At the r2SCAN level, a neutral Zr<sub>i</sub> center in ZrTaV<sub>2</sub>Ge<sub>2</sub> in P4mm (24-atom supercell) shows a density of states within about 0.4 eV of the Fermi level of 0.547 states/eV per atom. According to PBEsol, a neutral V<sub>Ga</sub> center in Hf<sub>6</sub>PdGa<sub>2</sub> in P-62m (27-atom supercell) has a density of states within about 0.4 eV of the Fermi level of 0.937 states/eV per atom. According to LDA, Ni<sub>2</sub>PtAuBi<sub>6</sub> in Pm has a density of states within about 0.4 eV of the Fermi level of 0.474 states/eV per atom. According to rVV10, Ca2Pt4Zn3Sn in P-4m2 has a density of states within about 0.4 eV of the Fermi level of 0.362 states/eV per atom. According to PBEsol, an O<sub>N</sub> center in Ba<sub>3</sub>FeN<sub>3</sub> in P6<sub>3</sub>/m (1/12 substitution) has a density of states within about 0.4 eV of the Fermi level of 0.408 states/eV per atom, a spin polarisation near the Fermi level of 2.48 %, a net spin moment of the cell of 0.820 μB and a largest spin moment on one atom of 1.328 μB. According to HSE06, a Pt<sub>Pd</sub> center (15-fold site) in V<sub>3</sub>Pd<sub>4</sub> in Cmmm (1/16 substitution) has a density of states within about 0.4 eV of the Fermi level of 0.684 states/eV per atom. At the LDA level, Ru<sub>2</sub>B<sub>3</sub> in P6<sub>3</sub>/mmc shows a density of states within about 0.4 eV of the Fermi level of 0.218 states/eV per atom. According to r2SCAN+rVV10, an O<sub>B</sub> center in aluminum diboride in P6/mmm (3.12% O substitution) has a density of states within about 0.4 eV of the Fermi level of 0.123 states/eV per atom. According to r2SCAN-L, a Sb<sub>Ti</sub> center (site 2 of 4) in HfTi<sub>4</sub>S<sub>4</sub>Se<sub>6</sub> in P3m1 (25% Sb substitution) has a density of states within about 0.4 eV of the Fermi level of 0.378 states/eV per atom. According to PBEsol, Ag2CoIrTe4 in No. 10 has a density of states within about 0.4 eV of the Fermi level of 0.336 states/eV per atom and an energy of mixing from AgIrTe2 and AgCoTe2 in the R-3m structure of 16.07 meV/atom. According to PBEsol, CaCuO2 in Cmcm (remark: doubtful: the k-points may have missed a band edge, or a crossing of bands) has a density of states within about 0.4 eV of the Fermi level of 0.176 states/eV per atom. At the r2SCAN level, a Sn<sub>Ir</sub> center in B2 IrAl in Pm-3m (1/16 substitution) shows a density of states within about 0.4 eV of the Fermi level of 0.369 states/eV per atom. According to HISS, N substituting for Se in Ti5Se4 in I4/m (1 in 12) has a density of states within about 0.4 eV of the Fermi level of 0.436 states/eV per atom. At the PBEsol level, a vanadium-on-Ti substitution (site 4 of 4) in HfTi<sub>7</sub>N<sub>8</sub> in C2/m (1/21 substitution) shows a density of states within about 0.4 eV of the Fermi level of 0.421 states/eV per atom. According to LDA, a Br<sub>C</sub> center (next to 6 Zr) in Al<sub>4</sub>Zr<sub>2</sub>C<sub>5</sub> in C2/m (1/15 substitution) has a density of states within about 0.4 eV of the Fermi level of 0.191 states/eV per atom. According to r2SCAN, a Ba<sub>La</sub> center in La<sub>2</sub>AuIn<sub>8</sub> in P4/mmm (1/8 substitution) has a density of states within about 0.4 eV of the Fermi level of 0.425 states/eV per atom. According to HSE06, a neutral V<sub>Bi</sub> center in InSnBi in P3m1 (27-atom supercell) has a density of states within about 0.4 eV of the Fermi level of 0.474 states/eV per atom. According to r2SCAN+SOC, TiNi<sub>3</sub>Si<sub>8</sub> in C2/m has a density of states within about 0.4 eV of the Fermi level of 0.359 states/eV per atom. At the HSE06 level, a neutral V<sub>S</sub> center (next to 1 Cr, 1 Mg and 2 Mn) in Mg<sub>2</sub>CrMn<sub>3</sub>S<sub>8</sub> in R-3m (28-atom supercell) shows a density of states within about 0.4 eV of the Fermi level of 0.187 states/eV per atom, a spin polarisation near the Fermi level of 93.91 %, a net spin moment of the cell of 30 μB and a largest spin moment on one atom of 4.083 μB. According to HSE06, Cd substituting for Sb (9-fold site) in BaPd6Sb4 in P-6m2 (1 in 12) has a density of states within about 0.4 eV of the Fermi level of 0.371 states/eV per atom. According to HSE06, BaSn<sub>2</sub>Ge<sub>2</sub> in I4/mmm has a density of states within about 0.4 eV of the Fermi level of 0.323 states/eV per atom. At the MGGAC level, Ca<sub>3</sub>Cu<sub>2</sub>O<sub>4</sub>Br<sub>2</sub> in I4/mmm shows a density of states within about 0.4 eV of the Fermi level of 0.142 states/eV per atom. According to rVV10, Pd<sub>2</sub>SeS<sub>3</sub> in P2<sub>1</sub> has a density of states within about 0.4 eV of the Fermi level of 0.223 states/eV per atom. At the r2SCAN level, a neutral Au<sub>i</sub> center in Sr<sub>3</sub>Au<sub>4</sub>Al<sub>2</sub> in C2/m (27-atom supercell) shows a density of states within about 0.4 eV of the Fermi level of 0.476 states/eV per atom. According to r2SCAN+SOC, a W<sub>Ta</sub> center in TaNbCAs in P6<sub>3</sub>mc (1/8 substitution) has a density of states within about 0.4 eV of the Fermi level of 0.339 states/eV per atom. At the r2SCAN level, a neutral V<sub>Ir</sub> center (site 1 of 3) in Ir<sub>5</sub>GaAl<sub>4</sub> in P4/mmm (40-atom supercell) shows a density of states within about 0.4 eV of the Fermi level of 0.222 states/eV per atom. According to OFR2, Mg<sub>4</sub>Au<sub>3</sub>Cu in R-3m has a density of states within about 0.4 eV of the Fermi level of 0.289 states/eV per atom. According to HSE06, a neutral Y vacancy in Y3PdZn3Ge2 in P31m (54-atom cell) has a density of states within about 0.4 eV of the Fermi level of 0.322 states/eV per atom. According to HSE12s, In substituting for Pd (13-fold site) in La2Rh2Pd4B in P4/mmm (1 in 16) has a density of states within about 0.4 eV of the Fermi level of 0.083 states/eV per atom. According to r2SCAN+SOC, Ga substituting for Sn (next to 4 Ag, 2 Cu and 8 Ni) in Ni8AgCu3Sn4 in P4/mmm (1 in 8) has a density of states within about 0.4 eV of the Fermi level of 0.552 states/eV per atom. According to r2SCAN, a neutral C<sub>i</sub> center in Mo<sub>7</sub>Ag in P4/mmm (32-atom supercell) has a density of states within about 0.4 eV of the Fermi level of 0.743 states/eV per atom. According to r2SCAN+D3(BJ)-ATM, Au12CuIn3 in Amm2 has a density of states within about 0.4 eV of the Fermi level of 0.292 states/eV per atom.